First-principles data

Within PBEsol, Pd₅In [R32, No. 155] is found to have a compression modulus of 182 GPa.